A surface Y atom (bonded to 5 O, and to Cl of the adsorbate; 0.9 Å below the adsorbate-free surface's top heavy atom; one of 3 alike) beside reacted HCl (split into Cl (on Y) and H (on O)) on clean bixbyite Y2O3(111) surface (at a coverage of 0.52/nm²) was studied in r²SCAN+rVV10 (remark: other products may be lower), where its shortest bond length Y-O equals 2.18 Å, its longest bond length Y-O equals 2.36 Å and its bond length Y-Cl (to the adsorbate) equals 2.93 Å.